{"formula": "bare Ru(0001) substrate", "case": "ordered monolayer of the carboxylic acid C11H5F17O2 (R-COOH → RCOO* + ½ H2, R = 1H,1H,2H,2H-perfluorodecyl), surface density 3.17 molecules per nm², 2 in each cell", "xc": "rev-vdW-DF2", "remark": "this kind of calculation missed its lab check", "film thickness from the topmost atom of the uncoated substrate to the topmost atom of the monolayer, ignoring hydrogen [Å]": 13.8}
{"formula": "unmodified ZrO2(-111) in the monoclinic phase", "case": "ordered monolayer of the thiol C8H18S (R-SH → RS* + H*, R = octyl, H* on a surface anion), surface density 2.25 molecules per nm², 1 in each cell", "xc": "rev-vdW-DF2", "remark": "this kind of calculation missed its lab check", "film thickness from the topmost atom of the uncoated substrate to the topmost atom of the monolayer, ignoring hydrogen [Å]": 4.8}